Simulation summary

compound; symmetry; system; theory; remark; result
wurtzite AlN with In on 12.5% of the cation sites and Gd on 12.5% of the cation sites; -; stress-free, one quasi-random Al36In6Gd6N48 cell; r2SCAN meta-GGA; the same calculation in r2SCAN+rVV10 missed its lab check; electromechanical coupling coefficient k_t² 7.2 %
Al(C2H5)2F* ⟶ Al(C2H5)2* + F* at the Al-terminated (110) facet of γ-phase TiAl; -; -; rev-vdW-DF2; "this method missed its lab check; a reactant or product has no intact minimum"; "E_a from the adsorbed reactant 0.50 eV; transition-state energy referenced to the vapor-phase reactant -1.09 eV"
free-standing (101) slab of polar orthorhombic (Pca21) ZrO2 with 12 cation layers; -; [001] polar axis, 1×2 in-plane supercell, 1 extra O²⁻ on the positive surface and 1 missing from the negative surface per 74 Å²; r²SCAN+rVV10; not checked against measurements; "effective coordination number in cation layer 1, counted from the positively polarized surface 4.8; effective coordination number in cation layer 2, counted from the positively polarized surface 6.3; effective coordination number in cation layer 3, counted from the positively polarized surface 6.7; effective coordination number in cation layer 4, counted from the positively polarized surface 6.8; effective coordination number in cation layer 5, counted from the positively polarized surface 6.8; effective coordination number in cation layer 6, counted from the positively polarized surface 6.8"
diamond cubic Si; Fd-3m; Cd on Si's site, charge 0, spin 1, about C3v symmetry, nucleus: Si with 4 Si at 2.31 to 2.36 Å, 2.31 Å from the atom with the most spin, mean of 3 alike; r²SCAN on HSE06 geometries; "the ground state is unsure; the isotropic part lacks core polarization"; "A_iso(²⁹Si) 2.40 MHz; ²⁹Si dipolar hyperfine coupling T (A∥ = a_iso + 2T) -0.70 MHz"
adsorbate-free Co (0001) facet; -; "surface Co atom (bonded to H and 9 Co; level with the adsorbate-free surface's top heavy atom; one of 2 alike) beside reacted SiHCl3 (split into Cl2Si (on Co), H (on Co) and Cl (on Co)), adsorbed at an areal density of 1.19/nm²"; r²SCAN ΔSCF on r²SCAN+rVV10 geometries; "its lab check passed, but had no case like this; other products may be lower; about the mean of a spin-split line"; "XPS chemical shift of Co 2p3/2 from the substrate component -0.09 eV; Co 2p3/2 XPS shift due to initial-state effects, measured from the substrate's own peak -0.08 eV; final-state component of the Co 2p3/2 CLS (referenced to the substrate line) -0.01 eV"
gas-phase reaction AlF(OH)2 → AlF(OH) + OH; -; -; ωB97M-V//PBE0-D3(BJ); not checked against measurements; "bond dissociation enthalpy at 298 K 538.9 kJ/mol; G(products) − G(reactants) at 298 K and 1 bar 492 kJ/mol; G(products) − G(reactants) at 500 K and 1 bar 461 kJ/mol; G(products) − G(reactants) at 700 K and 1 bar 430 kJ/mol"
InGaZnO4; P2/m; S on O's site, Ga and Zn ordered in rows, charge +3, spin 1/2, on the O site with 3 In and 1 Zn at a mean 2.12 Å, about C1 symmetry, nucleus: Zn with 3 O at 1.85 to 1.99 Å and 1 S at 2.37 Å, 2.37 Å from the atom with the most spin; r²SCAN on HSE06 geometries; "this charge is never the stable one; the isotropic part lacks core polarization"; "⁶⁷Zn Fermi contact parameter a -5.41 MHz; axial component (A∥ − A_iso)/2 of the ⁶⁷Zn hyperfine tensor 3.36 MHz"
gaseous GeMe3(NSi2H6); -; name: (disilylamino)trimethylgermane; ωB97M-V//ωB97X-D3(BJ); -; "N 2p weight in the hole orbital created by vertical ionization 62 %; H 1s weight in the hole orbital created by vertical ionization 21 %; C 2p weight in the hole orbital created by vertical ionization 12 %; r.m.s. radius of the orbital that loses an electron on vertical ionisation 2.0 Å"
gaseous TaF5(NCMe); -; name: (acetonitrile)pentafluorotantalum; ωB97M-V//ωB97X-D3(BJ); -; "weight of the relaxed anion's excess-electron orbital outside the span of the occupied free-atom shells 6 %; √⟨r²⟩ of the excess-electron orbital at the anion's equilibrium structure 1.9 Å"
non-crystalline In–Ga–Zn oxide with [In]:[Ga]:[Zn] = 1:4:1; -; "Ga atom (bonded to 4 O; 3.44 Å from the defect) at an O vacancy holding one H (charge -1; as H on metal; the missing O was bonded to 1 In and 2 Ga; nearest metals Ga at 1.5 Å, In at 1.6 Å, Ga at 2.3 Å, Ga at 3.3 Å and Zn at 3.6 Å)"; HSE06 on r²SCAN geometries; "such values missed their lab check; a learned potential made the glass; metals trap two of the electrons, and in HSE06 such forms are almost never as stable as charge +1; the sign means little, as η is near 1"; ⁷¹Ga quadrupolar coupling constant C_Q 4.5 MHz
bare (110) face of molybdenum; -; "reaction [C4H9O3P]H* + Ru(EtCp)2 → [C4H9O3P]Ru(EtCp)* + EtCpH (Ru(EtCp)2 = bis(ethylcyclopentadienyl)ruthenium) at a full inhibitor layer of butylphosphonic acid (bound by BuPO3H2 → PC4H10O3* + ½ H2; 5.9 per nm²), less one molecule per cell,, A = 1.54 nm² per cell"; r²SCAN+rVV10; "not checked against measurements; from a constrained structure, not a true saddle; the reference layer relaxed to a lower form"; "E_TS relative to the separated reactants 6.37 eV; activation energy E_a referenced to the adsorbed state 7.03 eV"
hydroxylated bixbyite In2O3(111) with 3.4×10¹⁴ cm⁻² bridging OH groups; -; reaction O-H* + Sn(NMe2)4 → O-Sn(NMe2)3* + HNMe2 (first ligand exchange), A = 1.78 nm² per surface cell; transition-state theory on r²SCAN+rVV10; "this method missed its lab check on barriers; a barrierless path may exist"; "log10(k/s⁻¹) from the adsorbed state at 100 °C 11.5; log10(k/s⁻¹) from the adsorbed state at 200 °C 11.8; log10(k/s⁻¹) from the adsorbed state at 300 °C 12.0; log10(k/s⁻¹) from the adsorbed state at 400 °C 12.2"
Er-substituted AlN in the zinc blende structure, with an Er cation site fraction of 41.7%; -; unstressed, disorder represented by a single Al28Er20N48 quasirandom cell; DFT-LDA; "the same calculation in HSE06 missed its lab check; 4f levels left out"; calculated E_g (counting any defect levels) 2.33 eV
amorphous SiO2 (OH/Si = 1/6, modeled as Si36O75H6); -; reaction Si-OH + HF → Si-F + H2O of one molecule with one Si-OH bond, local environment of one typical 1.61 Å bond: 4 O around the attacked Si, 1 H and 1 Si on the leaving O, whose remaining bond makes 119° with that bond; rev-vdW-DF2 on r²SCAN+rVV10 geometries; "the same calculation in r2SCAN+rVV10 missed its lab check on reaction energies; the glass is a bond-switching model"; ΔE_r (free gas + empty glass → reacted glass + free gaseous byproduct, < 0 if favorable) -0.24 eV
the gas-phase dissociative electron attachment e⁻ + MoH2F → MoHF + H⁻; -; -; PBE0-D3(BJ)//ωB97X-D3(BJ); not checked against measurements; thermochemical threshold E_th(0 K) 1.89 eV
In-Zn-O in the amorphous phase (In:Zn at. ratio 1:1); -; O atom (bonded to 2 In and 2 Zn at 1.92 to 2.44 Å), quenched sample no. 2, free of defects; LAK on r²SCAN geometries; "such values missed their lab check; a learned potential made the glass"; electric quadrupole coupling constant C_Q of the O-17 nucleus -1.08 MHz